Computed values

When zinc on the silver site (Zn_Ag) (site 6 of 8) in Ag8CuIn5 [P3m1] (12.5% Zn) is calculated with DFT-r2SCAN, the density of states within about 0.4 eV of the Fermi level is 0.319 states/eV per atom.
When nickel on the gold site (Ni_Au) (site 2 of 3) in Y2Au4ZnGa3 [C222] (1 in 12) is calculated with DFT-r2SCAN, the density of states within about 0.4 eV of the Fermi level is 0.459 states/eV per atom.